Simulation summary

We ran r2SCAN meta-GGA on the Cu_Al substitutional defect at the coincidence interface between RuAl(110) and O-terminated SiO$_2$(0001) (α-quartz) (one impurity atom per 1.26 nm², near-coincidence match of 10:6 surface cells, in-plane rotation 0°, misfit accommodated by straining SiO$_2$ 1.1% and -1%) (remark: not checked against measurements; an idealized interface, with no sites tried inside the SiO2; the partner has distorted; may not be fully relaxed; the host has moments that may be an artifact; the interface was relaxed in a higher electronic state; the conductor would break within itself first; the fracture surfaces are metastable; the bare oxygen-rich face may have a lower form) and found that its E$_{FS}$^seg, bulk RuAl substitutional site to RuAl fracture surface (negative if bound) is -1.37 eV.